Formula & Symmetry & System & Functional & Remark & Result \\
\hline
nitrogen substituting for oxygen in amorphous indium gallium zinc oxide (In:Ga:Zn = 1:4:1) & - & in place of an O atom that had three Ga neighbors at 1.81, 1.93 and 1.94 Å, Fermi level at the bottom of the conduction band, with 1/2 N$_2$ and 1/2 O$_2$ as references & HSE06 (relaxed in HSE06) & a learned potential made the glass; not checked against measurements, and a related check on crystals missed; one site in one model & formation energy in charge state +1 5.78 eV; formation energy in charge state 0 4.67 eV \\
(101) face of alpha-cristobalite SiO$_2$ carrying 4.9 hydroxyls per square nanometre as single silanols & - & surface O atom (bonded to Si, and to Hf of the adsorbate; 0.3 Å below the adsorbate-free surface's top heavy atom) beside the adsorbed product of the step O-Hf(NEt2)3* → O-HfH(NEt2)2* + EtN=CHMe (earlier: Hf(NEt2)4 binds at O-H and loses NEt2 as HNEt2), 0.61 nm⁻² coverage & PBEsol ΔSCF on r2SCAN+rVV10 geometries & its lab check passed, but had no case like this; the product may have lower forms & E$_B$(O 1s) (adsorbate-free surface E$_{vac}$ = 0, calibrated to one experimental line) 536.52 eV; binding energy offset of the oxygen 1s photoemission peak from the substrate's own peak -1.42 eV \\
surface reaction TiH(NH$_2$)Cl_ads → Ti(NH$_2$)Cl_ads + H_ads on TiN(100), N/Ti termination & - & - & harmonic transition-state theory on rev-vdW-DF2 & this method missed its lab check on barriers & log10 of the forward rate constant in s⁻¹ at 200 °C 0.6; log10 of the forward rate constant in s⁻¹ at 300 °C 2.8; log10 of the forward rate constant in s⁻¹ at 400 °C 4.4; log10 of the reverse rate constant in s⁻¹ at 300 °C, per site at unit coverages 10.1 \\
gas-phase reaction MoCl5 + HOSiH2OSiH2OH → Mo(OSiH2OSiH2OH)Cl4 + HCl & - & second reactant: a molecular model of a pair of neighbouring silanols; surface modeled: silica & PW6B95-D3(BJ)//ωB97X-D3(BJ) & not checked against measurements; the new group bends back onto the metal, which a surface may not allow & enthalpy of reaction at 298 K -67.4 kJ/mol \\
Pnma Rh2Si(010) with a flat, clean surface & - & surface area per cell: 80 Å² & PBEsol + Boltzmann transport & the same calculation in r2SCAN missed its lab check on pure metals & drift-momentum loss fraction 1 − p on electron scattering (specular = 0) 0.434; dρ/d(1/t) per surface in the thick-film limit, averaged over transport directions 9.86 μΩ cm nm; (ρ − ρ$_{bulk}$)·d per surface of a thick film, current parallel to [100] 13.89 μΩ cm nm; (ρ − ρ$_{bulk}$)·d per surface of a thick film, current parallel to [001] 5.85 μΩ cm nm; surface diffuseness 1 − p of the unrelaxed structure (0 = fully specular) 0.467; resistivity size-effect coefficient per surface, Δρ × t, thick-film limit, diffuse limit (p = 0) 22.71 μΩ cm nm \\
gas-phase reaction Hf(NEt2)4 → HfH(NEt2)3 + EtN=CHMe & - & - & PBE0-D3(BJ) & - & magnitude of the imaginary vibrational frequency at the first-order saddle point 132 cm⁻¹; d(C-H) of the breaking bond in the transition state 1.945 Å; d(Hf-N) of the breaking bond in the transition state 2.417 Å; Hf-H distance of the forming bond at the TS 1.941 Å \\
4H-silicon carbide & - & silicon-site chromium, 4H polytype, 1×10²⁰ cm⁻³ neutral defects on hexagonal Si sites, 2 unpaired electrons each, within the RTA at 300 K & r2SCAN + T-matrix and Boltzmann transport & this method missed its lab check; leaves out scattering by the defect's spin or reorientation & frequency below which phonons contribute 50% of κ$_L$ 3.4 THz; MFP below which phonons contribute 50% of the lattice thermal conductivity 1200 nm \\
InGaZnO$_4$ (amorphous) & - & O atom (bonded to 2 In, 1 Ga and 1 Zn; 2.54 Å from the defect) at an O vacancy holding one H (charge +1; as H on metal; the missing O was bonded to 2 In, 1 Ga and 1 Zn; nearest metals Ga at 2.0 Å, In at 2.3 Å, Zn at 2.3 Å, In at 2.4 Å and Zn at 3.3 Å) & HSE06 on r2SCAN geometries & such values missed their lab check; a learned potential made the glass & ¹⁷O QCC (C_Q) 2.39 MHz \\
iPr-dad adsorbed on Co/Si-terminated CoSi2(110) & - & iPr-dad: 1,4-diisopropyl-1,4-diazabutadiene & rev-vdW-DF2 & - & minimum adsorbate–surface N–Si distance 1.87 Å; minimum adsorbate–surface N–Co distance 2.11 Å; longest C-C bond length in the adsorbate 1.53 Å; length of the longest C-N bond within the adsorbed species 1.53 Å \\
gaseous Hf(NMe2)3(OiPr)⁻ & - & doublet, anion of: tris(dimethylamido)(isopropoxo)hafnium & ωB97X-D3(BJ) & the ion is at best metastable & largest N–Hf–O bond angle 159 ° \\
an isolated pair of neutral K and Hg atoms & - & lowest electronic state found, relative to the separate atoms & scalar-relativistic ωB97M-V & not checked against measurements & interaction energy ΔE$_{int}$ at 0.7 Å 701.1 eV; interaction energy ΔE$_{int}$ at 0.8 Å 421.2 eV; interaction energy ΔE$_{int}$ at 0.9 Å 262.3 eV; interaction energy ΔE$_{int}$ at 1 Å 169.4 eV; interaction energy ΔE$_{int}$ at 1.1 Å 112.5 eV; interaction energy ΔE$_{int}$ at 1.2 Å 76.14 eV \\
HCl(ads) on surface-fluorinated monoclinic-phase HfO$_2$($\bar{1}$11) with 18.3 F per 100 Å² & - & molecular adsorption, coverage 0.76 nm⁻² & HSE06-D3//r2SCAN+rVV10 & not checked against measurements; the surface is metastable, as it has a lower form; a bond of the surface opens & binding energy to the surface (negative if bound) -0.42 eV \\
gallium phosphide & P6$_3$mc, #186 & prism-plane stacking fault with (11$\bar{2}$0) fault plane, fault vector 1/2[1$\bar{1}$01], fault spacing 31 Å & TASK on r2SCAN geometries & not checked against measurements & theoretical band gap of the unfaulted crystal 2.324 eV \\
reaction cyclo[CCHCHCHCH]* → cyclo[CCCHCHCH]* + H* on Mo/Si-terminated tetragonal MoSi2(110) & - & - & harmonic transition-state theory on r2SCAN+rVV10//rev-vdW-DF2 & the same calculation in rev-vdW-DF2 missed its lab check on barriers & log10 of the forward rate constant in s⁻¹ at 200 °C 9.9; log10 of the forward rate constant in s⁻¹ at 300 °C 10.6; log10 of the forward rate constant in s⁻¹ at 400 °C 11.2; log10 of the reverse rate constant in s⁻¹ at 300 °C, per site at unit coverages 3.6 \\
hydroxylated monoclinic ZrO$_2$ ($\bar{1}$11) surface with a bridging OH density of 4.5 nm⁻² & - & reaction O-H* + Mo(C6H6)2 → O-Mo(C6H6)(C6H6·H)*, 1.33 nm² surface unit cell & r2SCAN+rVV10 & this method missed its lab check on barriers; a lower path may exist; a structure isn't fully relaxed; from a constrained structure, not a true saddle & transition-state energy relative to the separated reactants 1.96 eV \\
amorphous In-Ga-Zn oxide (In:Ga:Zn = 1:3:2) & - & hydroxyl's O at interstitial H (charge +1) & HSE06 ΔSCF on r2SCAN geometries & a learned potential made the glass & dispersion (1 s.d.) of oxygen 1s core-level shifts among 21 sites 0.39 eV \\